## Rb2TlIrO4 [I-4m2]
DFT-r2SCAN results
energy above hull: 57 meV/atom
cohesive energy: 3.88 eV/atom
density: 6.77 g/cm³
formation energy with spin-orbit coupling: -1.108 eV/atom